Crystal & System & Theory & Remark & Length of the new Ge-O bond in the product [Å] & Length of the new Si-H bond in the product [Å] \\
\hline
2×1-reconstructed Si0.5Ge0.5(100) surface, one H per dimer atom & etch step (*Si)2(*SiH)GeH + H2O(g) → (*Si)2GeH(OH) + *SiH2 (H2O breaking the Ge-Si dimer bond), initial bond lengths at one Ge site: Ge–H 1.54 Å, Ge–Si 2.40, 2.41, 2.44 Å, cell area 1.22 nm² & r2SCAN+rVV10 & one random arrangement of the alloy & 1.80 & 1.48 \\